DFT results

| crystal | symmetry | theory | remark | enthalpy of mixing ΔH_mix from the C2/m end members Sn₂Sb₃O₁₀ and Ge₂Sb₃O₁₀ [meV atom⁻¹] |
|---|---|---|---|---|
| SnGeSb₃O₁₀ | C2, #5 | SevenNet-l3i5 (machine-learned potential) | doubtful: the cell and its end members may not have kept one structure | -3.952 |